First-principles data

| compound | space group | case | functional | remark | result |
|---|---|---|---|---|---|
| AuPd2NiSn2 | P3m1 | - | HSE06 | - | lowest optical phonon frequency at Γ (imaginary shown as negative) 51.93 cm-1 |
| MgZrCoIn | F-43m | - | SevenNet-0 (machine-learned potential) | - | lowest optical phonon frequency at Γ (imaginary shown as negative) 88.06 cm-1 |
| calcium metatantalate | C2/m | - | MACE-MPA-0 (machine-learned potential) | - | lowest optical phonon frequency at Γ (imaginary shown as negative) 104.0 cm-1 |
| K2SBr3F3 | Fmm2 | - | SevenNet-0 (machine-learned potential) | doubtful: it relaxed to a cell whose proportions differ from the given one's by over 8% | lowest optical phonon frequency at Γ (imaginary shown as negative) -59.16 cm-1 |
| Mg2TaO3 | P-3m1 | - | PET-OMat-S (machine-learned potential) | - | lowest optical phonon frequency at Γ (imaginary shown as negative) 125.7 cm-1 |
| Ba3Sb2P4 | C2/c | - | SevenNet-0 (machine-learned potential) | doubtful: it relaxed to a cell whose proportions differ from the given one's by over 8% | lowest optical phonon frequency at Γ (imaginary shown as negative) 24.30 cm-1 |
| CoAsO4 | Pnc2 | - | rev-vdW-DF2 | - | lowest optical phonon frequency at Γ (imaginary shown as negative) 208.2 cm-1 |
| InGaNSb | P3m1 | - | GGA-PBEsol | - | lowest optical phonon frequency at Γ (imaginary shown as negative) 52.26 cm-1 |
| SrLa2SnO6 | R-3 | - | GGA-PBEsol | - | lowest optical phonon frequency at Γ (imaginary shown as negative) 114.7 cm-1 |
| IrGe2 | Fm-3m | - | MACE-MPA-0 (machine-learned potential) | - | lowest optical phonon frequency at Γ (imaginary shown as negative) 154.0 cm-1 |
| Ba5LiZn4 | P4/mmm | - | GGA-PBEsol | - | lowest optical phonon frequency at Γ (imaginary shown as negative) 25.75 cm-1 |
| AuAlTe2 | I-42d | - | GGA-PBEsol | - | lowest optical phonon frequency at Γ (imaginary shown as negative) 23.49 cm-1 |
| ZrCuSi | P63/mmc | - | GGA-PBEsol | - | lowest optical phonon frequency at Γ (imaginary shown as negative) 107.1 cm-1 |
| Ca2TiSe4 | Cmmm | - | GGA-PBEsol | - | lowest optical phonon frequency at Γ (imaginary shown as negative) -149.7 cm-1; strong-absorption onset (α = 10 μm⁻¹) 1.258 eV; reflectivity at 589 nm 24.81 %; refractive index at 589 nm 2.642; extinction coefficient at 589 nm 0.889; refractive index at 193 nm 1.732 |
| NbMoPtAl5 | Pmm2 | - | PET-OMAD-S (machine-learned potential) | - | lowest optical phonon frequency at Γ (imaginary shown as negative) 98.89 cm-1 |
| AgGa2S3Cl | Cm | - | PET-MAD-S 1.6 (machine-learned potential) | - | lowest optical phonon frequency at Γ (imaginary shown as negative) 37.11 cm-1 |
| YGa5AlN7 | R3m | - | SevenNet-l3i5 (machine-learned potential) | - | lowest optical phonon frequency at Γ (imaginary shown as negative) -43.79 cm-1 |
| In5N4As | R3m | - | MACE-MPA-0 (machine-learned potential) | - | lowest optical phonon frequency at Γ (imaginary shown as negative) 34.19 cm-1 |
| Sc4ZrCd5 | P4/mmm | - | GGA-PBEsol | - | lowest optical phonon frequency at Γ (imaginary shown as negative) 56.28 cm-1 |
| Tl2GaAl2N5 | I-4m2 | - | PET-OMat-S+D3(BJ) (machine-learned potential) | - | lowest optical phonon frequency at Γ (imaginary shown as negative) 34.95 cm-1 |
| SrPd2ZnAl | I-4m2 | - | GGA-PBEsol | - | lowest optical phonon frequency at Γ (imaginary shown as negative) 92.02 cm-1 |
| MnFePt4Ga2 | P4/mmm | - | LDA | - | lowest optical phonon frequency at Γ (imaginary shown as negative) 65.49 cm-1 |
| C14H12F12I2N2 | P-1 | pressure: 4 GPa | r²SCAN+D3(BJ) | - | lowest optical phonon frequency at Γ (imaginary shown as negative) 43.18 cm-1 |
| Cu3BrI2 | Imm2 | - | r²SCAN | - | lowest optical phonon frequency at Γ (imaginary shown as negative) 45.33 cm-1 |